First-principles data

orthorhombic BiSbTe3 [Pmn2_1], atomically thin sheet, 2-layer-thick film
functional: rVV10
conduction band minimum below the vacuum level: 4.37 eV

Ti4InSiC2 [P-6m2], (11-20) surface, 4.6 Å film
functional: r²SCAN
density of states within about 0.2 eV of the Fermi energy: 0.543 states/eV per atom